{"compound": "AlVWO6", "space_group": "P-31c", "method": "r2SCAN + SOC", "orbital moments (spins along c, V) [μB]": -0.041, "orbital moments (spins along [1 −1 0], V) [μB]": -0.037}
{"compound": "KV2Br8", "space_group": "C2/m", "method": "HSE06", "theoretical band gap [eV]": 0.53}